First-principles data

Formula & Symmetry & Case & Theory & Remark & Theoretical VBM–CBM gap [eV] \\
\hline
orthorhombic Al3GaSb2Bi2 & Fmm2, No. 42 & uniaxially strained by -3% along [010], zero transverse strain & DFT-LDA & doubtful: the gap is so narrow that the bands may be crossed or inverted & 0.06 \\
Sc2ZnGa & P4/mmm & - & GGA-PBEsol & - & 0.00 \\
HfTiAl2 & P4/mmm & +4.5% shear strain between [001] and [110] & GGA-PBEsol & - & 0.00 \\
tetragonal Pb3S2Se & P4/mmm, No. 123 & - & HSE12s & - & 0.64 \\
orthorhombic PbGeSi2O8 & Immm, No. 71 & - & DFT-LDA & - & 1.76 \\
trigonal NbNiTe & P3m1, No. 156 & - & r²SCAN+rVV10 & - & 0.00 \\
tetragonal Sr2Ca2SbBiO & I4mm, No. 107 & uniaxial [001] strain of +1% & HSE & - & 1.43 \\
rhombohedral GaIn3Se4 & R3m, No. 160 & - & HSE06+D3(BJ) & - & 1.11 \\
PF5 & P63/mmc & at 1.5 GPa & HSE06+D3 & - & 10.16 \\
tetragonal MgBaAsBr & P4/nmm, No. 129 & +2% biaxial strain parallel to (110) & HSE & - & 1.85 \\
tetragonal CuYS2 & P-421m, No. 113 & - & HSE & - & 2.30 \\
CaAg2 & Imma & - & DFT-LDA & - & 0.00 \\